According to r2SCAN+rVV10, a Hf atom (bonded to 6 C and 2 Cl, and to 2 O of the surface) of intact adsorbed HfCp2Cl2 on hydroxylated monoclinic ZrO2(-111), with 4.5 bridging OH per nm² (coverage 0.75 per nm²) (remark: partly dissociated, with a bond stretched by over 18%; at best metastable, as a reacted form is lower; a bond of the surface opens) has a height above the adsorbate-free surface's top heavy atom of 1.6 Å.